DFT results

FeAl$_5$ [#140], aluminum-site mercury (HgAl) (2-fold site), 1 in 40; r²SCAN+SOC; substitution energy: 0.99 eV
LaPdCuZn [#160], neutral vacancy on the copper sublattice (VCu), 32-atom cell; r2SCAN; density of electronic states g(E) within roughly 0.4 eV on either side of the Fermi level: 0.591 states/eV per atom
In4N3P [P3m1], neutral N vacancy (site 2 of 3), 32-atom cell, from the pure elements; r²SCAN+SOC (remark: doubtful: it includes the strain energy of another functional's geometry); formation enthalpy: 1.65 eV
MnPtSe$_4$ [#12], two-dimensional (2D) nanosheet, 2 layers; r²SCAN+rVV10 (remark: not the ground state); net spin moment: 0.50 μ_B/atom